formula; case; theory; remark; result
HCl attack on an InF2(H2O)-NHIn(OH)2(H2O) cluster representing InN with In–N bond rupture in aqueous medium; microsolvated by 3 additional H2O, c(preassociated etchant) = 1 mol/L, entering ligand first adds to the metal center; ωB97M-V/SMD//B3LYP-D4; "this method missed its lab check; the metal has fewer neighbors than in many solids, so may react far more easily than its film; the metal may hold too few waters; ωB97M-V's barriers on metals are below measured ones; forms with a further bridge, which can be much lower, were left out"; "overall free-energy barrier ΔG‡ (25 °C, largest climb from the reactants or any earlier minimum) 75.6 kJ/mol; decadic logarithm of the Eyring–Polanyi rate per bond in s⁻¹ at 25 °C with the pre-formed etchant complex at 1 mol dm⁻³ -0.5"
HF attack on a Si(OH)2F-GeH3 cluster representing SiGe with Si–Ge bond rupture in aqueous medium; 3 extra explicit H2O, [etchant] = 1 M, associative pathway; r²SCAN-D4/SMD//B3LYP-D4; "this method missed its lab check; ωB97M-V's barriers for Ge and SiGe are far above those from measured etch rates"; "overall free-energy barrier ΔG‡ (25 °C, largest climb from the reactants or any earlier minimum) 56.2 kJ/mol; log10(k_Eyring/s⁻¹) per bond at 25 °C with 1 mol/L etchant 3.0"
H3O⁺-assisted hydrolysis of Si(OSiH3)F2–OSiH3 (a cluster mimicking SiO2) at the Si–O bond in water; 6 extra explicit H2O, [etchant] = 1 M, associative pathway; PBE0-D3(BJ)/SMD//B3LYP-D4; "this method missed its lab check; probably too high, as the hydronium must stay beside the bond"; "overall free-energy barrier ΔG‡ (25 °C, largest climb from the reactants or any earlier minimum) 62.7 kJ/mol; log10(k_Eyring/s⁻¹) per bond at 25 °C with 1 mol/L etchant 1.8"
Si-N cleavage reaction in the SiN_x wet etch by aqueous H3PO4 (model cluster SiF3-NHSi(OH)3); 3 extra explicit H2O, [etchant] = 1 M, associative pathway; r²SCAN-D4/SMD//B3LYP-D4; "this method missed its lab check; another path, with a much lower barrier, may be taken instead; ωB97M-V's Si-N barriers are far below those from measured etch rates"; "overall free-energy barrier ΔG‡ (25 °C, largest climb from the reactants or any earlier minimum) 31.3 kJ/mol; log10(k_Eyring/s⁻¹) per bond at 25 °C with 1 mol/L etchant 7.3"
aqueous cleavage of the Si-N bond of Si(OPO(OH)2)(OH)2-NHSiH3 (a cluster model of nitride in phosphoric acid) by HO2⁻ (keeping its O-O bond); 3 additional explicit waters, etchant concentration 1 mol/L, associative mechanism, alternative to the lowest-energy path located; LC-ωPBE-D3(BJ)/SMD//B3LYP-D4; "this method missed its lab check; ωB97M-V's Si-N barriers are far below those from measured etch rates"; overall free-energy barrier ΔG‡ (25 °C, largest climb from the reactants or any earlier minimum) 64.2 kJ/mol
aqueous cleavage of the Si-Si bond of Si(OH)3-SiH2CH3 (a cluster model of carbon-doped silicon) by water; associative pathway in pure water, 3 extra explicit H2O; r²SCAN-D4/SMD//B3LYP-D4; this method missed its lab check; "overall free-energy barrier ΔG‡ (25 °C, largest climb from the reactants or any earlier minimum) 115.6 kJ/mol; log10(k_Eyring/s⁻¹) per bond at 25 °C in pure water -7.5"
the aqueous cleavage of the Si-O bond of Si(OH)-O at a corner of the cube Si8O12, whose other corners bear H (a cluster model of SiO2) by HF; 3 further explicit waters, etchant at 1 mol/L, associative path; ωB97M-V/SMD//B3LYP-D4; this method missed its lab check; "overall free-energy barrier ΔG‡ (25 °C, largest climb from the reactants or any earlier minimum) 62.2 kJ/mol; log10(k_Eyring/s⁻¹) per bond at 25 °C with 1 mol/L etchant 1.9; per-bond log_10(k_TST/L mol⁻¹ s⁻¹) at 25 °C in the dilute limit 1.9"
cleavage of the Hf-N bond by aqueous F⁻ in the HfF3-NHHf(OH)3 cluster model of an oxidized Hf nitride surface; 3 extra explicit H2O, [etchant] = 1 M, incoming ligand coordinates to the metal first; PBE0-D3(BJ)/SMD//B3LYP-D4; "this method missed its lab check; the metal has fewer neighbors than in many solids, so may react far more easily than its film; the metal may hold too few waters; ωB97M-V's barriers on metals are below measured ones; forms with a further bridge, which can be much lower, were left out"; "overall free-energy barrier ΔG‡ (25 °C, largest climb from the reactants or any earlier minimum) 91.5 kJ/mol; log10(k_Eyring/s⁻¹) per bond at 25 °C with 1 mol/L etchant -3.2"